DFT results

Crystal, System, Theory, Remark, Result
CF2C(O)CHC(CF)O* → CC(O)CHC(CF2)O* + F* on Cu(111), -, rev-vdW-DF2, this method missed its lab check, activation barrier from the adsorbed reactant 0.65 eV
the reaction Zn(C2H5)2Cl* → Zn(C2H5)Cl* + C2H5* on Ru(0001), -, optB88-vdW//rev-vdW-DF2, the same calculation in rev-vdW-DF2 missed its lab check; a reactant or product has no intact minimum; further bonds break past the saddle, activation barrier from the adsorbed reactant 0.03 eV
fragmentation of surface-bound Mo(H2O)(NH) into surface-bound Mo(NH) and H2O on the (001) face of beta-Mo2N terminated by molybdenum and nitrogen, -, r2SCAN+rVV10//rev-vdW-DF2, the same calculation in rev-vdW-DF2 missed its lab check, activation barrier from the adsorbed reactant 0.58 eV
the reaction CH3C(O)CHCHCHC* → CH2C(O)CHCHCHC* + H* on Rh(211), -, rev-vdW-DF2, this method missed its lab check, activation barrier from the adsorbed reactant 0.67 eV
SiH2I2* → SiHI2* + H* on the Ni/Si-terminated NiSi(010) surface (lattice parameters b < a < c), -, RPBE//rev-vdW-DF2, -, activation barrier from the adsorbed reactant 0.08 eV; energy of the transition state relative to the gas-phase reactant -0.14 eV
reaction Si(CH3)3(N(C(CH3)(NCH(CH3)2))(CH(CH3)2))* → iPr-amd* + Si(CH3)3* on Co(0001), "iPr-amd: N,N'-diisopropylacetamidinate", RPBE//rev-vdW-DF2, "the reactant is unbound in this method, so this means little", activation barrier from the adsorbed reactant 3.07 eV
reaction Al(CH3CH(CH2)CH3)2(N(CH3)2)* → Al(CH3CH(CH2)CH3)(N(CH3)2)* + CH3CH(CH2)CH3* on Al-terminated γ-TiAl(110), -, RPBE//rev-vdW-DF2, -, activation barrier from the adsorbed reactant 0.12 eV; energy of the transition state relative to the gas-phase reactant -0.12 eV
the reaction SiHN(CH3)2* → SiN(CH3)2* + H* on Si-terminated CoSi2(111), -, optB88-vdW//rev-vdW-DF2, the same calculation in rev-vdW-DF2 missed its lab check, activation barrier from the adsorbed reactant 0.69 eV
CHC(O)O* → CC(O)O* + H* on Mo(321), -, optB88-vdW//rev-vdW-DF2, the same calculation in rev-vdW-DF2 missed its lab check, activation barrier from the adsorbed reactant 0.44 eV
the reaction cyclo[C(CH2CH3)(O)CHCHCHCH]* → CH3CH2C(O)CHCHCHCH* on Ir(111), -, rev-vdW-DF2, this method missed its lab check, activation barrier from the adsorbed reactant 0.74 eV
dissociation of Ru(CH3NC(CH3)NCH2)* into Ru* and CH3NC(CH3)NCH2* on Al-terminated RuAl(100), -, optB88-vdW//rev-vdW-DF2, the same calculation in rev-vdW-DF2 missed its lab check, activation barrier from the adsorbed reactant 1.34 eV
reaction ScCpCl* → Sc(Cp)* + Cl* on Sc/Si-terminated ScSi(010) (axes c < a < b), -, r2SCAN+rVV10//rev-vdW-DF2, the same calculation in rev-vdW-DF2 missed its lab check; the program warned about an electronic state, activation barrier from the adsorbed reactant 0.85 eV
elementary step AlCl3* + * → AlCl2* + Cl* on θ-CuAl2(001) with Al termination, -, RPBE//rev-vdW-DF2, -, activation barrier from the adsorbed reactant 0.26 eV; energy of the transition state relative to the gas-phase reactant -0.87 eV
CH3I* → CH3* + I* on the Si-terminated NiSi2(111) surface, -, RPBE//rev-vdW-DF2, "the reactant is unbound in this method, so this means little", activation barrier from the adsorbed reactant 0.76 eV
cyclo[CH(SiH2)CHCHCHCH]* ⟶ (Cp)* + SiH2* on CoSi(100) with mixed Co/Si termination, -, r2SCAN+rVV10//rev-vdW-DF2, the same calculation in rev-vdW-DF2 missed its lab check; the slab's lower magnetic state isn't used, activation barrier from the adsorbed reactant 0.88 eV
reaction C2* → 2 C* on Si-terminated MnP-type RhSi(011) (axes b < a < c), -, optB88-vdW//rev-vdW-DF2, the same calculation in rev-vdW-DF2 missed its lab check; the surface itself rearranges, activation barrier from the adsorbed reactant 2.59 eV